Calculated properties

tetragonal Zr2Nb2Pt [No. 139]
functional: r²SCAN
shear modulus: 51 GPa
Young's modulus: 138 GPa

orthorhombic YNiSn [No. 62]
functional: r²SCAN+rVV10
shear modulus: 50 GPa
Young's modulus: 128 GPa

monoclinic Li4RhIn [No. 11]
functional: r²SCAN
shear modulus: 16 GPa
Young's modulus: 44 GPa

Sn5Te6 [R-3m]
functional: r²SCAN+rVV10
shear modulus: 13 GPa
Young's modulus: 34 GPa

Sc2Rh3Au3 [Pmmm]
functional: r²SCAN+rVV10
shear modulus: 77 GPa
Young's modulus: 203 GPa

tetragonal Hg2CdZnS4 [No. 121]
functional: r²SCAN+rVV10
shear modulus: 18 GPa
Young's modulus: 48 GPa

hexagonal cesium manganese fluoride [No. 194]
functional: r²SCAN+U
shear modulus: 26 GPa
Young's modulus: 67 GPa

tetragonal Gd2RuCd [No. 123]
functional: r²SCAN
shear modulus: 23 GPa
Young's modulus: 62 GPa